Computed values

CaAlO(BO₃) in Ccc2 | r2SCAN meta-GGA | largest Pockels coefficient 0.87 pm/V | largest n3r 3.71 pm/V | largest n3r over the permittivity along the field 0.44 pm/V
CaAg2SiSe4 in I222 | r2SCAN and r2SCAN+rVV10 | largest Pockels coefficient 2.15 pm/V | largest n3r 39.1 pm/V | largest n3r over the permittivity along the field 2.56 pm/V
Mg2HgTe3 in Cc | r2SCAN and r2SCAN+rVV10 | largest Pockels coefficient 9.71 pm/V | largest n3r 169 pm/V | largest n3r over the permittivity along the field 15.3 pm/V
YSnF7 in P21 | r2SCAN meta-GGA | largest Pockels coefficient 0.77 pm/V | largest n3r 2.45 pm/V | largest n3r over the permittivity along the field 0.38 pm/V
NaNiIO6 in P312 | r2SCAN meta-GGA | largest Pockels coefficient 0.93 pm/V | largest n3r 13.3 pm/V | largest n3r over the permittivity along the field 1.28 pm/V
ordered Hg₀.₅Zn₀.₅S in P4̄m2 | r2SCAN meta-GGA | largest Pockels coefficient 11.4 pm/V | largest n3r 216 pm/V | largest n3r over the permittivity along the field 12.9 pm/V
gallium orthotantalate in Pnc2 | r2SCAN meta-GGA | largest Pockels coefficient 5.19 pm/V | largest n3r 49.2 pm/V | largest n3r over the permittivity along the field 2.53 pm/V
K₃MnCrO₈ in R3m | r2SCAN meta-GGA | largest Pockels coefficient 26.9 pm/V | largest n3r 168 pm/V | largest n3r over the permittivity along the field 29.4 pm/V
paraelectric antimony sulphoiodide in Pnma | r2SCAN+rVV10 | largest Pockels coefficient 0.00 pm/V | largest n3r 0.00 pm/V | largest n3r over the permittivity along the field 0.00 pm/V
Pr₄O₄(PO₄)Cl in Pmn2₁ | r2SCAN meta-GGA | largest Pockels coefficient 1.81 pm/V | largest n3r 13.4 pm/V | largest n3r over the permittivity along the field 0.80 pm/V
AgBiCr₄O₁₄ in I4 | r2SCAN meta-GGA | largest Pockels coefficient 3.85 pm/V | largest n3r 39.1 pm/V | largest n3r over the permittivity along the field 1.61 pm/V
half-Heusler TiPtSn | r2SCAN meta-GGA | largest Pockels coefficient 1.57 pm/V | largest n3r 122 pm/V | largest n3r over the permittivity along the field 5.12 pm/V | refractive index 4.268
selenium disulphide in P1 | r2SCAN and r2SCAN+rVV10 | largest Pockels coefficient 7.69 pm/V | largest n3r 86.1 pm/V | largest n3r over the permittivity along the field 15.6 pm/V
BiAl(BO₃)₂ in C2 | r2SCAN meta-GGA | largest Pockels coefficient 5.64 pm/V | largest n3r 30.2 pm/V | largest n3r over the permittivity along the field 4.43 pm/V
AlPO4 in P21 | r2SCAN meta-GGA | largest Pockels coefficient 0.32 pm/V | largest n3r 0.97 pm/V | largest n3r over the permittivity along the field 0.26 pm/V
Ag₃NSeO₃ in R3c | r2SCAN meta-GGA | largest Pockels coefficient 4.37 pm/V | largest n3r 51.8 pm/V | largest n3r over the permittivity along the field 4.86 pm/V